First-principles data

According to r²SCAN, a beryllium-on-zirconium substitution in monoclinic zirconium oxide in P2$_1$/c, #14 (charge 0, atom: Zr with 7 O at 2.04 to 2.29 Å and 1 Be at 2.79 Å, 2.8 Å from the defect) (remark: metastable, as the same atoms form a lower defect) has a Zr Bader charge q (ground state) of 2.65 e and a change in Zr Bader charge relative to the perfect crystal of -0.01 e.